First-principles data

A complex of an Y-on-Al substitution and a Zn-on-Al substitution in wurtzite AlN [No. 186] (charge +1, spin 1, about C1 symmetry, nucleus: Zn with 4 N at 1.93 to 2.19 Å, part of the defect, 1.96 Å from the atom with the most spin) was studied in DFT-HSE06, where its ⁶⁷Zn quadrupolar coupling constant CQ equals 41.4 MHz, its electric field gradient asymmetry parameter equals 0.72, its site spin magnetisation (Voronoi-cell integration) equals 0.069 electrons, its spin-up minus spin-down s occupation in the atom's PAW sphere equals -0.022 electrons, its site-projected net spin of p character (PAW sphere) equals 0.024 electrons and its d-projected spin magnetization within the atom's PAW sphere equals 0.075 electrons.

Within LAK on r2SCAN geometries, an H on metal at an O vacancy holding one H (charge -1; with two electrons trapped on metals) in In-Zn-O in the amorphous phase (In:Zn at. ratio 5:1) (remark: such values missed their lab check, which had only other elements; a learned potential made the glass; most sites may ionize in a larger cell; some sites aren't minima in HSE06; most sites are probably less stable than at charge +1) is found to have a ²H nuclear quadrupole coupling constant C_Q (mean absolute value, 13 sites) of 0.054 MHz, a lower end of the range of ²H C_Q magnitudes at 13 sites of 0.020 MHz, a largest absolute ²H quadrupole coupling constant C_Q among 13 sites of 0.080 MHz and a 1σ scatter of absolute ²H C_Q values over 13 sites of 0.019 MHz.

Within LAK on r2SCAN geometries, a Zn atom (neighbours O at 1.94, 1.95 and 1.97 Å; H at 1.79 Å; nearest metal Zn at 3.04 Å; 1.79 Å from the defect) at an O vacancy holding one H (charge 0; as H on metal; the missing O was bonded to 1 Ga and 3 Zn; nearest metals Zn at 1.6 Å, Ga at 1.9 Å, Zn at 2.3 Å, Zn at 2.3 Å and Ga at 3.2 Å) in Ga-Zn-O in the amorphous phase (Ga:Zn at. ratio 1:5) (remark: not checked against measurements; a learned potential made the glass; it may ionize in a larger cell; the isotropic part lacks core polarization; this form is never the stable one in HSE06) is found to have a contact hyperfine coupling to the Zn-67 nucleus of 31.2 MHz, a ⁶⁷Zn HFC tensor principal value of least magnitude of 27.0 MHz, a ⁶⁷Zn hyperfine coupling Ayy (intermediate-magnitude principal value) of 28.5 MHz and a principal ⁶⁷Zn hyperfine coupling constant of largest magnitude of 38.2 MHz.

Within rev-vdW-DF2//r2SCAN+rVV10, the etch reaction MgCl2(s) + SMe2(g) → MgCl2(SMe2)(g) of solid MgCl2 [R-3m] (remark: only r2SCAN+rVV10 has a lab check's verdict) is found to have an overall reaction energy per atom removed of 1.49 eV.

Within DD-PBE0 on HSE06 geometries, a complex of a Se-on-As substitution and a vacant Ga site in zinc-blende GaAs [No. 216] (charge -1, spin 1/2, about Cs symmetry, nucleus: As with 4 Ga at 2.45 to 2.47 Å, 4.15 Å from the atom with the most spin, mean of 2 alike) (remark: probably depends on the cell's size) is found to have a site spin magnetisation (Voronoi-cell integration) of 0.025 electrons.

Within HISS, a Si dangling bond (backed by three C) with added OH near the interface of Al2O3 on 4H-SiC(0001) (4H-SiC(0001) Si-face/Al2O3, interface no. 1, 0.9 Å on the semiconductor side) (remark: one site in one model; the site was built around H, so may be tight; a lower structure may be missing; its depth differs with its charge; not checked against measurements) is found to have an Eb (positive if bound) relative to an isolated OH radical at fixed charge 0 of 5.86 eV, a binding energy (positive if bound) relative to a free OH radical (Fermi level at the VBM of 4H-SiC) of 3.89 eV, a binding energy (positive if bound) relative to a free OH radical (Fermi level at mid-gap of 4H-SiC) of 5.73 eV and a binding energy (positive if bound) relative to a free OH radical (Fermi level at the CBM of 4H-SiC) of 5.23 eV.

Within HISS + transition-state theory with r2SCAN prefactors, the V_O-2H complex in a-InGaZnO4 (site mean) (remark: a learned potential made the glass; not checked against measurements) is found to have a lg of the lowest-barrier 2 metal–H → metal–H + hydroxyl rate in s⁻¹, 0 charge state, 100 °C of -6.0, a lg of the lowest-barrier 2 metal–H → metal–H + hydroxyl rate in s⁻¹, 0 charge state, 250 °C of -0.5 and a lg of the lowest-barrier 2 metal–H → metal–H + hydroxyl rate in s⁻¹, 0 charge state, 400 °C of 2.7.

Within G0W0@ωB97X-D3(BJ)//ωB97X-D3(BJ), gaseous GeMe2(tBu) (name: (tert-butyl)dimethylgermanium) (remark: not checked against measurements) is found to have a binding energy of the occupied level numbered 1 from the HOMO, degenerate sets counted once of 7.3 eV, a binding energy of the occupied level numbered 2 from the HOMO, degenerate sets counted once of 9.3 eV, a binding energy of the occupied level numbered 3 from the HOMO, degenerate sets counted once of 9.6 eV, a binding energy of the occupied level numbered 4 from the HOMO, degenerate sets counted once of 10.4 eV, a binding energy of the occupied level numbered 5 from the HOMO, degenerate sets counted once of 10.6 eV and a binding energy of the occupied level numbered 6 from the HOMO, degenerate sets counted once of 11.8 eV.